Computed values

r²SCAN run on PdSi (palladium monosilicide) (Pnma), MnP-type phase, cell edges b < a < c, stretched along [010] with zero transverse and shear stresses (remark: past the first instability in r2SCAN) finished: volume strain εV in tension at ε = 15% = 3.5 %, volume strain εV in tension at ε = 17.5% = 3.8 %, volume strain εV in tension at ε = 20% = 3.5 %, volume strain εV in tension at ε = 21.2% = 3.3 %, volume strain εV in tension at ε = 22.5% = 2.9 %
HSE06 ΔSCF on r2SCAN+rVV10 geometries run on bare anatase TiO2(101), C atom (bonded to 2 H and 2 C) of intact adsorbed EtCOOH, coverage 0.86 per nm² (remark: not checked against measurements) finished: core-level C 1s binding-energy shift (relative to C bonded to 2 H and 2 C in gaseous EtCOOH) = -0.26 eV
r²SCAN run on amorphous In-Ga-Zn-O (In:Ga:Zn = 2:1:2), O atom (bonded to 2 In, 1 Ga and 1 Zn; 3.40 Å from the defect) at interstitial H (charge -1; as a hydroxyl; nearest metals In at 2.6 Å, Zn at 2.6 Å, Zn at 2.6 Å, In at 2.7 Å and In at 2.8 Å) (remark: such values missed their lab check; a learned potential made the glass; it may ionize in a larger cell; metals trap two of the electrons, and in HSE06 such forms are almost never as stable as charge +1) finished: C_Q(¹⁷O) = 1.49 MHz, electric field gradient asymmetry parameter = 0.48
r2SCAN+rVV10 run on Zn0.67Mg0.33O with 4.17% cation-site Sr doping in the layered-hexagonal (h-BN-type) phase, layers held planar, unstressed, disorder represented by a single Zn30Mg16Sr2O48 quasirandom cell finished: average Bader charge of Zn = 1.29 e, average Bader charge of Mg = 1.74 e, average Bader charge of Sr = 1.50 e, average Bader charge of O = -1.45 e
RPBE on rescaled r2SCAN geometries run on Mo (molybdenum) (Im-3m), Cu-Cl pair (Cu on Mo's site and Cl on Mo's site), pair at r = 2.60 Å, sites 2.73 Å apart in the undistorted lattice, 1 matrix atom neighbouring both, periodic cell of 108 sites (remark: the same calculation in r2SCAN missed its lab check on indium's pairs in Cu and Ag) finished: binding energy of the complex (positive if association is favoured) = 0.182 eV
RPBE//rev-vdW-DF2 run on H2O2* → OOH* + H* on Cp-precovered Ir(111) (1.9 Cp/nm²), in-plane cell area 1.61 nm² (remark: not checked against measurements; an adsorbed state may be short-lived; the layer has a lower arrangement that the search missed) finished: reaction energy with each species adsorbed separately = -0.26 eV
RPBE at r2SCAN's lattice run on AlAs (aluminum arsenide), vacancy-Be pair (VAs–BeAl), Cs-symmetric defect, net charge -1 finished: average Be–As bond length (3 bonds of the defect Be, 64-site supercell, single k-point) = 2.213 Å
DD-r2SCAN run on 4H-silicon carbide (P6_3mc), Si-Si pair (SiC–SiC), minimum-energy configuration at every charge state (remark: not checked against measurements) finished: relaxation volume ΔV_rel of the 0 charge state = 30.9 Å^3, biaxial strain coefficient of the formation energy, (001) plane, tensile strain positive, charge state q = 0 = -849 meV/%, strain sensitivity of the defect formation energy under [100] uniaxial tensile stress, signed minimum over orientations (q = 0) = -343 meV/%, rate of change of the formation energy with uniaxial-stress tensile strain along [100], q = 0, highest value over orientations = -336 meV/%
HSE06 run on Si on B's site beside an adatom of H in free-standing monolayer h-BN (remark: depends on the cell's size; a lower bound, as the guest's own compounds aren't counted; not checked against measurements) finished: formation energy when neutral (B-rich, with Si from diamond-structure Si and H from H2 gas) = 1.29 eV, formation energy when neutral (N-rich, with Si from diamond-structure Si and H from H2 gas) = -1.38 eV
LAK on r2SCAN geometries run on amorphous In-Ga-Zn-O (In:Ga:Zn = 1:1:4), O atom (bonded to 1 In, 1 Ga and 1 Zn; to 1 In, 1 Ga and 2 Zn without the defect; 1.60 Å from the defect) at interstitial H (charge -1; as a hydroxyl; nearest metals Zn at 2.3 Å, Zn at 2.7 Å, Zn at 2.7 Å, Ga at 2.8 Å and In at 2.8 Å) (remark: such values missed their lab check; a learned potential made the glass; metals trap two of the electrons, and in HSE06 such forms are almost never as stable as charge +1; includes a lasting rearrangement of the glass) finished: C_Q(¹⁷O) = 2.96 MHz
ωB97X-D3(BJ) run on gaseous La(NHMe)3⁻, doublet, anion of: tris(methylamido)lanthanum finished: Hirshfeld charge on La = 0.17 e, Hirshfeld charge on each methylamido ligand = -0.39 e, Hirshfeld spin population on the La atom = 0.89, Hirshfeld spin population on each methylamido ligand = 0.03
r2SCAN ΔSCF on r2SCAN+rVV10 geometries run on hydroxylated wurtzite ZnO(0001), with 5.6 bridging OH per nm², C atom (in C5H14NOSn; bonded to H, 2 C and Sn) of the adsorbed product of the step O-Sn(iPr)(NMe2)2* + H2O → O-Sn(iPr)(NMe2)(OH)* + HNMe2 (earlier: Sn(iPr)(NMe2)3 binds at O-H and loses NMe2 as HNMe2), coverage 0.92 per nm² (remark: its lab check passed, but had no case like this; the slab has an unscreened polarization field; the slab's own field lowers the top's lines by roughly 0.2 eV against the substrate's; the product may have lower forms) finished: binding energy Eb of the carbon 1s level with respect to the vacuum level of the surface without adsorbates (calibrated to one measured line) = 287.70 eV
r2SCAN on HSE06 geometries run on HfO2 (Pca21), Si on Hf's site next to interstitial H, charge 0, spin 1/2, about C1 symmetry, nucleus: O with 1 Si at 1.66 Å and 2 Hf at 2.10 to 2.26 Å, 1.66 Å from the atom with the most spin (remark: this charge is never the stable one; the electron may be partly the host's own) finished: net spin within the atom's Voronoi cell = 0.051 electrons
rev-vdW-DF2 run on ZrBr4* dissociation to ZrBr3* + Br* on the (110) face of Al-terminated D0₂₃ (ZrAl3-type) ZrAl3 (remark: this method puts whole depositions too far uphill) finished: reaction energy with each species adsorbed separately = 0.32 eV
r²SCAN run on am-Ga2O3, O atom (bonded to 3 Ga; 3.50 Å from the defect) at an O vacancy (charge +2; the missing O was bonded to 3 Ga; nearest metals Ga at 1.8 Å, Ga at 2.1 Å, Ga at 2.4 Å, Ga at 2.8 Å and Ga at 3.3 Å) (remark: such values missed their lab check; a learned potential made the glass; the structure isn't a minimum in HSE06; includes a lasting rearrangement of the glass) finished: C_Q(¹⁷O) = 5.78 MHz, electric field gradient asymmetry parameter = 0.73
GGA-PBEsol run on β-Si3N4(0001) with 6.0 NH2 and 6.0 NH per nm², band of the antisymmetric N-H stretch of NH2 bonded to Si (one mode per cell) at the reacting site after the step N-H* + HfBr4 → N-HfBr3* + HBr, 1.5 nm² cell (remark: the product may have lower forms) finished: average length of the stretching bonds = 1.022 Å
optB88-vdW//rev-vdW-DF2 run on CO adsorbed on Al-terminated γ-TiAl(110) precovered with 17.5 Al per nm², 1.37 nm² cell (remark: the same calculation in rev-vdW-DF2 missed its lab check on clean surfaces) finished: adsorption energy (negative values indicate binding) = -0.82 eV, ΔE_ads relative to the clean surface (positive = weaker adsorption) = 0.76 eV
r2SCAN+rVV10//rev-vdW-DF2 run on bond cleavage in adsorbed CH3 yielding CH2* + H* on the Mo/Si termination of tetragonal MoSi2(110) (remark: the same calculation in rev-vdW-DF2 missed its lab check) finished: activation barrier relative to the adsorbed reactant = 0.56 eV
GGA-PBEsol run on zinc-doped wurtzite BeO (25% of cation sites), zero stress, single Be36Zn12O48 SQS, homogeneous polarization switching via the nonpolar h-BN-like phase (remark: not checked against measurements) finished: ΔEsw (switching barrier) = 262.6 meV per formula unit, energy of the switched state referenced to the as-built state, dopants staying on the same sites = 2.1 meV per formula unit
r²SCAN run on indium gallium oxide (amorphous, 1 In per 1 Ga), O atom (bonded to 3 Ga; 3.78 Å from the defect) at an O vacancy holding two H (charge +2; as one H on metal and a hydroxyl; the missing O was bonded to 3 In and 1 Ga; nearest metals In at 2.0 Å, In at 2.2 Å, Ga at 2.4 Å, In at 2.8 Å and In at 3.8 Å) (remark: such values missed their lab check; a learned potential made the glass) finished: C_Q(¹⁷O) = 5.30 MHz, electric field gradient asymmetry parameter = 0.64
HSE06-D3(BJ)//r2SCAN+rVV10 run on fluorinated m-ZrO2(-111) with 18.0 F/nm², reaction Zr(SCH3)3* + F* → Zr vacancy + ZrF(SCH3)3(g) at a top Zr atom (originally bonded to 6 F; already out on the surface, 6.4 Å from its lattice site), rebuilt surface structure, A_cell = 1.33 nm² (remark: not checked against measurements; a state may be metastable; includes a rearrangement of the surface; the surface has many rebuilt forms, and lower ones may exist; the surface is metastable, as it has a lower form) finished: desorption energy of the volatile etch product = 3.87 eV
r²SCAN run on InP (F-43m), Bi on P's site at the In core of the 30° Shockley partial, Burgers vector 1/6⟨112⟩, line along ⟨110⟩, glide plane (111), core structure: glide set, with its core atoms paired along the line, one defect per 16.7 Å of line (remark: this method missed its lab check in Si) finished: defect–dislocation interaction energy, attraction counted as positive, Fermi energy 0.56 eV above the valence band edge = 0.44 eV, defect–dislocation interaction energy, attraction counted as positive, Fermi energy 1.01 eV above the valence band edge = 0.43 eV
rev-vdW-DF2 run on subsurface interstitial F under the Co/Si-terminated CoSi(100) surface, the most weakly bound atom of an adsorbed layer of 5.1 F atoms/nm² (4 per cell), with the others left on the surface, most stable site 2.15 to 4.3 Å deep (remark: metastable, as a structure with a displaced host atom lies lower) finished: height of the fluorine atom over the uppermost atoms of the pristine surface = -3.53 Å, shortest F–Si distance = 1.76 Å, shortest F–Co distance = 1.93 Å, distance from F to its nearest F neighbor in the adlayer = 5.98 Å, QTAIM charge of F = -0.89 e
RPBE//rev-vdW-DF2 run on the reaction NH3* → NH2* + H* on Ru(0001) precovered with 6.9 CH3 per nm², 1.02 nm² cell (remark: not checked against measurements) finished: reaction energy with each species adsorbed separately = 0.38 eV